an unsupported 6-cation-layer (001) slab cleaved from ferroelectric o-Hf0.5Zr0.5O2 (Pca21) (polar axis c, Hf and Zr in alternate planes, at +3% biaxial strain, bare, faces named by its polarization as cut) was studied in LDA on r2SCAN+rVV10 geometries (remark: not checked against measurements; the film left that phase as it relaxed, and what it became depends on the search), where its excess energy per surface area (mean of both faces, relative to the equally strained crystal) equals 1.393 J/m², its energy relative to the bulk monoclinic (P21/c) phase without strain equals 576.7 meV per cation and its vacuum level at the polarization's positive face minus that at its negative face equals 0.00 eV.
an unsupported 8-cation-layer (011) slab cleaved from ferroelectric o-HfO2 (Pca21) (polar axis: c, adsorbed H2O: 1 per face, cell area: 37 Å²) was studied in PBEsol on r2SCAN+rVV10 geometries (remark: not checked against measurements; includes the effect of the field from its faces' net charge), where its excess energy per surface area (mean of both faces, relative to the crystal and free H2O at 0 K) equals 0.943 J/m² and its energy relative to the bulk monoclinic (P21/c) phase and free H2O at 0 K equals 333.2 meV per cation.
an unsupported 8-cation-layer (101) slab cleaved from ferroelectric o-ZrO2 (Pca21) (polar axis: c, adsorbed NH3: 3 per face, cell area: 37 Å²) was studied in PBEsol on r2SCAN+rVV10 geometries (remark: not checked against measurements; includes the effect of the field from its faces' net charge; it may have no barrier to the lower form; only metastable), where its excess energy per surface area (mean of both faces, relative to the crystal and free NH3 at 0 K) equals 0.525 J/m², its energy relative to the bulk monoclinic (P21/c) phase and free NH3 at 0 K equals 204.3 meV per cation and its energy change from the bare film (per NH3 taken up, negative if favorable) equals -0.971 eV.